Calculated properties

According to r2SCAN, Al on Ta's site in amorphous Ru37Ta37N26 (mean over sites) (remark: not checked against measurements; a learned potential made the glass; only 2 sites gave a value; sites were chosen for an easy hop of the host's atom) has a binding energy of the solute–V_Ta pair at neighbouring sites (positive = bound) of 0.15 eV, a barrier to jump into a neighbouring Ta vacancy of 0.63 eV and a Q − Q_self for the vacancy hop, with Ta as the self-diffusing atom (barrier difference less binding) of -1.03 eV.
According to ωB97M-V//ωB97X-D3(BJ), ScCl⁺ formation from gas-phase ScOCl (e⁻ + ScOCl → ScCl⁺ + O + 2e⁻) (remark: not checked against measurements; unsure, as CCSD(T) disagrees) has a thermochemical threshold at 0 K of 13.37 eV.